- reaction Ir(cod)(Cp)* → Ir(cod)* + (Cp)* on Ir(211) precovered with 7.7 NH per nm², 1.82 nm² cell, cod: 1,5-cyclooctadiene: RPBE//rev-vdW-DF2 (remark: an adsorbate's ring lies on the surface, and has nearly left its metal; a lower path may have been missed; DFT didn't follow the whole path; the reactant is unbound in this method, so this means little) forward activation barrier from the adsorbed reactant 0.93 eV
- reaction Rh(C2H4)2(Cp)* → Rh(cyclo[CCHCHCHCH])(C2H4)2* + H* on Rh(211) precovered with 11.2 H per nm², 1.78 nm² of surface per periodic cell: optB88-vdW//rev-vdW-DF2 (remark: the same calculation in rev-vdW-DF2 missed its lab check on clean surfaces' barriers; an adsorbate's ring lies on the surface, and has nearly left its metal; an adsorbed state may be short-lived) forward activation barrier from the adsorbed reactant 0.75 eV
- dissociation of adsorbed N₂H₄ into 2 adsorbed NH₂ on Ru(0001) at a Cl precoverage of 5.9 nm⁻², 1.02 nm² of surface per periodic cell: RPBE//rev-vdW-DF2 forward activation barrier from the adsorbed reactant 0.54 eV, reverse activation energy relative to the separately adsorbed products 1.55 eV, transition-state energy relative to that on the clean surface, both referenced to the gas phase 0.14 eV
- splitting of surface-bound N₂H₄ into surface-bound NH₂NH and H on the molybdenum (321) surface already carrying 2.4 cyclopentadienyl ligands per square nanometer, 1.67 nm² of surface per periodic cell: optB88-vdW//rev-vdW-DF2 (remark: the same calculation in rev-vdW-DF2 missed its lab check on clean surfaces' barriers; the layer has a lower arrangement that the search missed) forward activation barrier from the adsorbed reactant 0.44 eV, reverse activation energy relative to the separately adsorbed products 1.22 eV